A C substitutional on Bi in rhombohedral Bi₂Se₃ was studied in DD-RSH-CAM (remark: this method missed its lab check), where its highest stable charge q equals 1 e and its lowest stable charge state equals 0.00 e.
Within HSE, an interstitial Ru atom in Al₃InP₄ in P-43m, no. 215 (ordered alloy) (remark: a lower state may be missing; this method missed its lab check) is found to have a highest stable charge q of 2 e.